Calculated properties

| crystal | space group | system | theory | remark | result |
|---|---|---|---|---|---|
| WNi7 | Fm-3m | - | DFT-HSE06 | - | N(E) within ~0.2 eV of EF 0.524 states/eV per atom; spin polarization near EF -24.48 % |
| Hf2Ti2PdCu | Cmmm | (001) in-plane biaxial strain of -2.4% | DFT-PBEsol | - | N(E) within ~0.2 eV of EF 0.639 states/eV per atom; E_strain 11.79 meV per atom; direction-averaged in-plane stress σip (positive for tension) -4.606 GPa |
| SmCuGe | P4/nmm | - | DFT-r2SCAN | not the ground state | N(E) within ~0.2 eV of EF 1.684 states/eV per atom; spin polarization near EF 75.58 %; largest atomic spin magnetic moment 5.313 μB |
| Ti4CdSb | P-6m2 | - | mBEEF | - | N(E) within ~0.2 eV of EF 0.979 states/eV per atom |